- Mg3CdIr4Rh4Al4 (space group P-43m): optB88-vdW (remark: doubtful) DOS within ~0.4 eV of EF 0.345 states/eV per atom
- Hf7AlC2N2 (space group Pmm2), +1.5% biaxial strain in the (001) plane: r2SCAN-L DOS within ~0.4 eV of EF 0.484 states/eV per atom
- Mo₂WGa₃O₁₂ (molybdenum tungsten gallium oxide) (space group C2/m): mTASK DOS within ~0.4 eV of EF 0.149 states/eV per atom
- LaAg7O12 (space group Im-3): mBEEF DOS within ~0.4 eV of EF 0.300 states/eV per atom
- PtSbSe (space group P2₁3): WC DOS within ~0.4 eV of EF 0.430 states/eV per atom
- Ta-Cr-Fe compound Ta₂CrFe (space group P4₂/mmc): WC DOS within ~0.4 eV of EF 0.752 states/eV per atom, spin polarisation in the vicinity of the Fermi level 20.58 %, maximum spin magnetic moment on a single atom 0.696 Bohr magnetons
- Mg₂Mo₃O₈ (magnesium molybdenum oxide) (space group C2/m): DFT (r2SCAN) (remark: doubtful: two programs disagree under PBEsol) DOS within ~0.4 eV of EF 0.265 states/eV per atom
- Ni₈Sb₂P (space group C2/m): DFT (PBEsol) (remark: doubtful: it relaxed to a cell whose proportions differ from the given one's by over 8%) DOS within ~0.4 eV of EF 0.601 states/eV per atom, Hill-averaged shear modulus GH 58.55 GPa, modulus of elasticity (Hill average) 158.7 GPa, polycrystalline Poisson's ratio ν (Hill average) 0.355, polycrystalline longitudinal elastic wave velocity vl 5.355 km/s, vt (polycrystal) 2.536 km/s
- Ru₂Ni₉As (ruthenium nickel arsenide) (space group P4/mmm): DFT (PBEsol) DOS within ~0.4 eV of EF 1.595 states/eV per atom
- NpNi₂Ge₂ (neptunium nickel germanide) (space group P4/mmm), ε_[001] = +1%, uniaxial: DFT (LDA) DOS within ~0.4 eV of EF 1.892 states/eV per atom, maximum spin magnetic moment on a single atom 3.394 Bohr magnetons
- Lu3Fe2Co6Ni (space group R-3m): WC DOS within ~0.4 eV of EF 1.217 states/eV per atom, spin polarisation in the vicinity of the Fermi level -51.99 %, maximum spin magnetic moment on a single atom 2.499 Bohr magnetons
- Ti-V-Ag compound Ti₅VAg₈ (space group Cmmm): BEEF-vdW (remark: not the ground state) DOS within ~0.4 eV of EF 0.745 states/eV per atom, spin polarisation in the vicinity of the Fermi level 14.59 %, maximum spin magnetic moment on a single atom 2.126 Bohr magnetons
- La₈P₄Se₂S (space group C2/m), ε_[010] = -2.4%, uniaxial: rev-vdW-DF2 DOS within ~0.4 eV of EF 0.522 states/eV per atom
- InB2As3 (space group P63/m): r2SCAN+rVV10 DOS within ~0.4 eV of EF 0.152 states/eV per atom
- Fe-In compound FeIn₃ (space group P4₂/mnm), at the lattice parameters of RuIn₃: DFT (r2SCAN) DOS within ~0.4 eV of EF 0.453 states/eV per atom, spin polarisation in the vicinity of the Fermi level -3.44 %, Hill-averaged shear modulus GH 24.94 GPa, modulus of elasticity (Hill average) 63.59 GPa, C11 73.74 GPa, C12 24.28 GPa
- HfV₆P₄ (hafnium vanadium phosphide) (space group P6̄m2), at the lattice parameters of HfCr₆P₄: DFT (LDA) DOS within ~0.4 eV of EF 0.804 states/eV per atom
- Hf-Ni compound Hf₉Ni₁₁ (space group I4/m), under 4 GPa pressure: HSE12s DOS within ~0.4 eV of EF 0.455 states/eV per atom
- Zn-Au-Ag compound ZnAuAg₃ (space group P1): DFT (r2SCAN) DOS within ~0.4 eV of EF 0.252 states/eV per atom, E − E(Cm order, 100% unlike pairs) 13.41 meV per atom
- Nb-W-Mo compound NbW₂Mo₈ (space group C2/m): DFT (LDA) DOS within ~0.4 eV of EF 0.581 states/eV per atom
- NbS₂ (niobium sulfide) (space group P6₃/mmc), ε_[112̄0] = -3%, uniaxial: OFR2 DOS within ~0.4 eV of EF 0.575 states/eV per atom
- Cd₄N₂Se (space group Cmcm), at the lattice parameters of Ca₄N₂Se: DFT (PBEsol) DOS within ~0.4 eV of EF 0.156 states/eV per atom
- Hf-Ta-W compound HfTa₂W₈ (space group C2/m), ε_[001] = +0.75%, uniaxial: hybrid DFT (HSE06) DOS within ~0.4 eV of EF 0.423 states/eV per atom, strain energy per atom 0.835 meV per atom, uniaxial stress (tension positive) 2.193 GPa
- WReS2Te2 (space group Cm), at 2 GPa: rVV10 DOS within ~0.4 eV of EF 0.239 states/eV per atom
- MnPt2 (space group I41/amd): DFT (r2SCAN) DOS within ~0.4 eV of EF 0.492 states/eV per atom, maximum spin magnetic moment on a single atom 3.992 Bohr magnetons